DFT results

GGA-PBEsol run on ZrWTe8 [P422] finished: mass per unit volume = 7.455 g/cm^3, average nearest-neighbor distance = 2.840 Å, unit-cell parameter a = 6.481 Å, c lattice constant = 6.873 Å, mean distance between the zirconium site and the 8 closest atoms = 2.944 Å